hexagonal Hf3CN2 in P6322 (+0.8% biaxial strain in the (0001) plane) was studied in TPSS, where its average DOS within approximately ±0.4 eV of the Fermi level equals 0.281 states/eV per atom.
orthorhombic Co4FeNdSi3 in Cmcm was studied in PBE (remark: 4f levels left out), where its calculated gap between occupied and unoccupied bands at the sampled k-points (may overestimate the band gap, reported as 0 below 0.1 eV) equals 0.00 eV.
cubic ordered BaZr0.5Ti0.5O3 in Fm-3m was studied in SevenNet-0 (machine-learned potential), where its structural energy difference relative to the P4/mmm form equals -17.55 meV/atom.
monoclinic Mo2W5Ta in Pm (-2% biaxial strain in the (010) plane) was studied in PBEsol, where its average DOS within approximately ±0.2 eV of the Fermi level equals 0.451 states/eV per atom, its ΔE vs. the undeformed cell equals 20.47 meV/atom and its avg. in-plane stress (+ = tension) equals -10.76 GPa.
Cr2O3 in R-3c (+1% biaxial strain in the (10-10) plane) was studied in r²SCAN, where its largest local spin magnetic moment μ_spin equals 2.802 μ_B, its ΔE vs. the undeformed cell equals 2.157 meV/atom and its avg. in-plane stress (+ = tension) equals 3.837 GPa. As measured, unstrained Cr2O3 (corundum, R-3c) has an ordered moment of 2.76 μB (for Cr, extrapolated to 0 K).
Ba2InPO6 in P4/mmm was studied in r²SCAN (remark: doubtful), where its orientationally averaged effective hole mass (harmonic average) equals 0.608 m_0.
monoclinic VTiO4 in Pc (+0.5% uniaxial strain along [001]) was studied in LDA+U, where its largest local spin magnetic moment μ_spin equals 1.011 μ_B.
monoclinic PdPtSe4 in P21/c (+2% uniaxial strain along [001]) was studied in rev-vdW-DF2, where its longest center-to-vertex distance in the Pt coordination polyhedron equals 2.480 Å and its mean lateral strain ε_lat equals -1.200 %.